DFT results

1. reaction Rh(EtCp)(cod)* + O* → Rh(cyclo[C(CHCH3)CHCHCHCH])(cod)* + OH* on Rh(111) precovered with 7.6 O per nm², 1.57 nm² cell, cod: 1,5-cyclooctadiene: optB88-vdW//rev-vdW-DF2 (remark: the same calculation in rev-vdW-DF2 missed its lab check on clean surfaces' barriers; includes a transfer of charge that depends on the cell, and is probably overstated; the layer has a lower arrangement that the search missed; the search may have missed a lower arrangement of the layer; a lower minimum lies just before the saddle) activation energy relative to the separately adsorbed reactants 0.77 eV
2. the reaction ZrCl4* + AlCl3* → AlCl4* + ZrCl3* on Al-terminated D023-ZrAl3(110): optB88-vdW//rev-vdW-DF2 (remark: the same calculation in rev-vdW-DF2 missed its lab check; a much lower path may exist; further bonds break past the saddle) activation energy relative to the separately adsorbed reactants 1.89 eV
3. N2H4* + I* → NH2NH* + HI* on Mo(321) (5.4 I/nm² precoverage), surface cell area 1.11 nm²: rev-vdW-DF2 (remark: this method missed its lab check on clean surfaces' barriers; the layer rearranges into a higher form than its reference, and a lower one may exist) activation energy relative to the separately adsorbed reactants 1.41 eV, reverse activation barrier from the separately adsorbed products 0.35 eV
4. the reaction MoCl5* + Si* → MoCl4* + SiCl* on Mo/Si-terminated tetragonal MoSi2(110): rev-vdW-DF2 (remark: this method missed its lab check) activation energy relative to the separately adsorbed reactants 0.74 eV
5. WOF4* + Si* → WOF3* + SiF* step on Si-terminated tetragonal WSi2(112) bearing a Si precoverage of 14.5 atoms per nm², surface cell area 1.24 nm²: RPBE//rev-vdW-DF2 (remark: an adsorbed state may be short-lived; the surface itself rearranges; the layer rearranges into a higher form than its reference, and a lower one may exist; the search may have missed a lower arrangement of the layer) activation energy relative to the separately adsorbed reactants 0.95 eV
6. the reaction Ir(EtCp)(cod)* + O* → Ir(cyclo[CCH2CH2CHCHCH2CH2CH])(EtCp)* + OH* on Ir(211), cod: 1,5-cyclooctadiene: rev-vdW-DF2 (remark: this method missed its lab check; an adsorbate's ring lies on the surface, and has nearly left its metal; the barrier may be far too high, as the path may not begin at the reactant's lowest pose) activation energy relative to the separately adsorbed reactants 1.01 eV
7. reaction Ru(PhEt)(chd)* + O* → Ru(cyclo[CH2CHCHCHCHCH])(PhEt)* + OH* on Ru(10-11), PhEt: ethylbenzene, chd: 1,3-cyclohexadiene: RPBE//rev-vdW-DF2 (remark: an adsorbed state has a lower form, perhaps behind a barrier; a lower path, on which other bonds change too, may exist) activation energy relative to the separately adsorbed reactants 2.23 eV
8. surface reaction Pt(CH3)2(CO)2* + O* ⟶ Pt(CH2)(CH3)(CO)2* + OH* on the Pt(111) slab: optB88-vdW//rev-vdW-DF2 (remark: the same calculation in rev-vdW-DF2 missed its lab check) activation energy relative to the separately adsorbed reactants 1.60 eV
9. reaction H2* + Cl* → HCl* + H* on Al-terminated RuAl(100) precovered with 5.6 Cl per nm², surface cell area 1.07 nm²: rev-vdW-DF2 (remark: this method missed its lab check on clean surfaces' barriers; the search may have missed a lower arrangement of the layer) activation energy relative to the separately adsorbed reactants 1.10 eV
10. the reaction AlH2* + CuCl* → AlH2Cl* + Cu* on Al/Cu-terminated θ-CuAl2(101): r2SCAN+rVV10//rev-vdW-DF2 (remark: the same calculation in rev-vdW-DF2 missed its lab check) activation energy relative to the separately adsorbed reactants 0.22 eV